First-principles data

When an O vacancy paired with the H interstitial in alpha-quartz GeO₂ is calculated with DFT (r2SCAN) (remark: the host may rearrange around H_i(-1)), the association energy for V_O (q = 0) + Hᵢ (q = -1) -> (V_O-Hᵢ) (q = -1) (energy cost of separating the pair) is 0.50 eV.
We ran r2SCAN with HSE06 band edges on a Sc vacancy in Sc₂O₂S [P6₃/mmc, no. 194] and found that its trap level Et − Ev (+/2-) is 0.78 eV, its trap depth Ec − Et (+/2-) is 2.41 eV, its trap level Et − Ev (2-/3-) is 0.96 eV and its trap depth Ec − Et (2-/3-) is 2.22 eV.
When a neutral Li vacancy in KLiWO4·H2O [Pbca] (Li-rich) is calculated with DFT (r2SCAN), the E_f is 6.0 eV.
We ran r2SCAN with HSE06 band edges on a Na vacancy in NaBH₄ [P4₂/nmc, no. 137] (in equilibrium with the phases into which the crystal would decompose) and found that its formation energy (EF = Eg/2) is 2.36 eV.